Q: What does r²SCAN+rVV10 give for a top Zr atom (originally bonded to 6 F) carrying 1 CH3 (the surface has 1 F fewer) on β-ZrF4(-111) (1.80 nm² cell)?
A: The Bader charge on Zr is 2.73 e, the Q_Bader(ligands, total) is -0.46 e, the outward displacement of the Zr atom is -0.04 Å, the bond length from the Zr atom to its nearest bonded surface atom is 1.98 Å and the residual coordination number of the Zr atom to the surface is 5.

Q: What does r²SCAN+rVV10 give for a top Zr atom (originally bonded to already come out onto the surface, 6.4 Å from its site, and has 6 F) carrying 4 HCOO (the surface has 4 F fewer) on fluorinated monoclinic ZrO2(-111), with 18.0 F per nm² (in a rebuilt form of the surface, 1.33 nm² cell) (remark: includes a rearrangement of the surface; the surface has many rebuilt forms, and lower ones may exist; the surface is metastable, as it has a lower form)?
A: The Bader charge on Zr is 2.81 e, the Q_Bader(ligands, total) is -2.69 e, the outward displacement of the Zr atom is -0.47 Å, the bond length from the Zr atom to its nearest bonded surface atom is 2.07 Å and the residual coordination number of the Zr atom to the surface is 2.